DFT results

1. CuPt-ordered GaAlAs2: HSE06 theoretical minimum direct energy gap 1.69 eV, crystallographic density D_x 4.46 g cm⁻³, energy above the convex hull of competing phases 3 meV/atom
2. Heusler MgPd2Sb: r2SCAN volume 17.1 A^3/atom